Simulation summary

Calculations on Zr3WN6 (space group Ia-3) with r2SCAN yield a high-frequency dielectric constant ε∞ (r2SCAN) of 11.03.
Calculations on Sr3As4 (space group Fdd2) with r2SCAN+rVV10 yield a total magnetic moment per atom of 0.0 Bohr magnetons per atom.
With r2SCAN+rVV10, we obtain for La3As2Se (space group Immm) an atomic volume of 29 Å3/atom.
Calculations on Ba3B2S6 (space group C2/c) with r2SCAN yield an atomic volume of 27 Å3/atom.
Calculations on AlS (space group R3m) with r2SCAN+D4 yield a lattice thermal conductivity along the most conductive direction at 300 K (BTE, r2SCAN) of 61.98 W/(m·K).
Calculations on Ba2PtAl (space group Amm2) with r2SCAN yield a heat of formation of -0.6 eV atom⁻¹.
With HSE06+D3, we obtain for CCl2F2 (space group Fdd2) a calculated band gap of 7.4 eV.
With HSE06, we obtain for CaMg2As2 (space group P-3m1) a calculated band gap of 1.9 eV.
With r2SCAN, we obtain for Fe3Pt4Cu (space group P4/mmm) a heat of formation of -0.3 eV atom⁻¹.
Calculations on NaCaSiO3(OH) (space group P21) with HSE06 yield a calculated band gap of 6.3 eV.
Calculations on Ti3PbC2 (space group P63/mmc) with r2SCAN yield an atomic volume of 14 Å3/atom.
Calculations on SbTe2Se6 (space group C2/m) with r2SCAN+rVV10 yield a middle principal plasma frequency normalised by the highest of 0.96, an integrated solar absorptance A_sol of an optically flat surface of 53 %, a T_vis (daylight, 10 nm thick film) of 18 %, a LSPR quality factor −ε′/ε″ (λ = 633 nm) of 0.00, a 633 nm reflectivity of 49 % and a reflectance difference between polarizations at 633 nm of 6 points.
With r2SCAN, we obtain for LaWBO6 (space group P21) a theoretical density of 6.18 g/cm³, a formation energy ΔEcp relative to the most competing phases of 3 meV/atom and an E_coh of 6.81 eV atom⁻¹.
With r2SCAN, we obtain for Ru2TcGa (space group Fm-3m) a theoretical density of 10.93 g/cm³, a formation energy ΔEcp relative to the most competing phases of 114 meV/atom, an E_coh of 5.52 eV atom⁻¹ and a DOS at the Fermi level of 0.05 per eV per atom.
With r2SCAN, we obtain for ScNb4C4 (space group I4/m) a heat of formation of -0.7 eV atom⁻¹.
Calculations on Ba2NiUO6 (space group Fm-3m) (gap: HSE06, wavelength: 218, thickness: 500) with r2SCAN+U yield a calculated Kane energy parameter of the lowest vertical band-to-band transition of 0.00 eV.